Simulation summary

When Hf2TeSeH2Br2 in Pm is calculated with SevenNet-l3i5+D3(BJ) (machine-learned potential) (remark: without LO-TO splitting), the highest zone-center phonon frequency is 1540 cm⁻¹.

We ran GFN1-xTB (tight binding) on MoW₃S₇Te in P3m1 (remark: doubtful: it relaxed to a cell whose proportions differ from the given one's by over 8%; without LO-TO splitting) and found that its highest zone-center phonon frequency is 448 cm⁻¹.

We ran MACE-MPA-0+D3(BJ) (machine-learned potential) on CdHg₃MgTe₅ in R3m (remark: without LO-TO splitting) and found that its highest zone-center phonon frequency is 248 cm⁻¹.

We ran PBEsol on Zr₂PdNi₃In₂ in P-4m2 (remark: without LO-TO splitting) and found that its highest zone-center phonon frequency is 209 cm⁻¹.

We ran SevenNet-0 (machine-learned potential) on LiBa₂PtO₆ in P4/mmm (remark: without LO-TO splitting) and found that its highest zone-center phonon frequency is 603 cm⁻¹.

We ran SevenNet-0 (machine-learned potential) on BaNi₄O₇ in P6₃/m (remark: without LO-TO splitting) and found that its highest zone-center phonon frequency is 392 cm⁻¹.

When K₂AgAuSe₂ in P-6m2 is calculated with MACE-MPA-0 (machine-learned potential) (remark: without LO-TO splitting), the highest zone-center phonon frequency is 152 cm⁻¹.

We ran PBEsol on MgHf₃Ir₂NiIn₂ in Amm2 (remark: without LO-TO splitting) and found that its highest zone-center phonon frequency is 319 cm⁻¹.